## HfGe2 [Cmcm], (001) surface, 7.5 Å film
r2SCAN results
density of states within about 0.2 eV of the Fermi energy: 0.377 states/eV per atom

## NiAs-type IrSn, (10-10)-oriented surface, 10.4 Å film
PBE results
density of states within about 0.2 eV of the Fermi energy: 0.456 states/eV per atom

## alpha-Zr [P63/mmc], (0001) surface, 12.8 Å film
PBEsol results
density of states within about 0.2 eV of the Fermi energy: 1.249 states/eV per atom

## AuInTe2 [R3m]
BLYP results
density of states within about 0.2 eV of the Fermi energy: 0.248 states/eV per atom
Fermi-surface average of vF: 3.936 10⁵ m/s

## TiS2 [P-3m1], sheet, 2 layers
PBE results
remark: doubtful
density of states within about 0.2 eV of the Fermi energy: 0.141 states/eV per atom

## WMoAs2I2 [Pm], sheet, 2 layers
LDA results
density of states within about 0.2 eV of the Fermi energy: 0.414 states/eV per atom

## rock-salt ZrN [Fm-3m], (110) surface, 11.4 Å film
PW91 results
density of states within about 0.2 eV of the Fermi energy: 0.426 states/eV per atom

## CoNiGeSi [Pmm2], (110)-oriented surface, 9.0 Å film
PBEsol results
density of states within about 0.2 eV of the Fermi energy: 0.641 states/eV per atom

## IrS₂ (iridium disulphide) [Pa-3], (001)-oriented surface, 11.3 Å film
PBEsol results
density of states within about 0.2 eV of the Fermi energy: 0.356 states/eV per atom

## ZrNb₂CN₂ [Immm], (010)-oriented surface, 4.5 Å film
PBEsol results
density of states within about 0.2 eV of the Fermi energy: 0.477 states/eV per atom

## MgAgAs-type LuAuSn, (110)-oriented surface, 7.1 Å film
vdW-DF-C09 results
density of states within about 0.2 eV of the Fermi energy: 0.974 states/eV per atom

## NbSi₂ (niobium disilicide), (0001)-cut slab, about 9 Å thick, with Ti for the outermost Nb
PBEsol results
density of states within about 0.2 eV of the Fermi energy: 0.762 states/eV per atom

## Co₂NiSi₆ [I4/mmm], (100)-oriented surface, 7.6 Å film
r2SCAN results
density of states within about 0.2 eV of the Fermi energy: 0.515 states/eV per atom

## PdNiSi [P3m1], (11-20)-oriented surface, 7.9 Å film
PBEsol results
density of states within about 0.2 eV of the Fermi energy: 0.587 states/eV per atom

## Ge₂SiC [R3m]
LDA results
density of states within about 0.2 eV of the Fermi energy: 0.141 states/eV per atom
Fermi-surface average of vF: 4.048 10⁵ m/s

## TaSnS₂Se₂ [Pm], ultrathin sheet, 2 layers
r2SCAN+D3(BJ) results
density of states within about 0.2 eV of the Fermi energy: 0.385 states/eV per atom